Calculated properties

Compound & Symmetry & Case & Functional & Remark & Work function φ [eV] \\
\hline
beryllium boride (Be4B) & P4/nmm & (100) facet, film thickness 8.3 Å & r2SCAN meta-GGA & - & 4.90 \\
intermetallic RhInBi & F-43m & (110) facet, film thickness 20.5 Å & DFT-LDA & - & 4.59 \\
NiFe2Se4 & C2/m & (001) surface, 10.4 Å film & r2SCAN meta-GGA & doubtful & 5.11 \\
titanium antimonide (Ti5Sb3) & - & (101) thin film, around 7 Å in thickness & mBEEF & - & 4.06 \\
YNiO3 & Pnma & (100) surface, 11.0 Å film & DFT (PBEsol) & doubtful & 5.56 \\
intermetallic FeCoGa & I4mm & (100) facet, film thickness 7.1 Å & HSE12s & doubtful & 3.62 \\
Ta5Mo3 & P4/mmm & (110) surface, 11.4 Å film & DFT (PBEsol) & - & 4.72 \\
yttrium scandium chromium oxide (YScCr2O8) & I-4m2 & (100) facet, film thickness 3.5 Å & r2SCAN meta-GGA & - & 4.99 \\
NbFe2Te3 & P21/m & sheet, 2 layers & HSE06 hybrid DFT & - & 4.53 \\
tantalum vanadium carbide (TaV5C6) & C2/m & (010) facet, film thickness 4.4 Å & MS1 & - & 4.30 \\
PdNiCu4 & P4/mmm & (110) surface, 9.4 Å film & r2SCAN meta-GGA & - & 4.79 \\
intermetallic La3In2Ga2 & C2/m & (010) facet, film thickness 8.3 Å & r2SCAN meta-GGA & - & 3.11 \\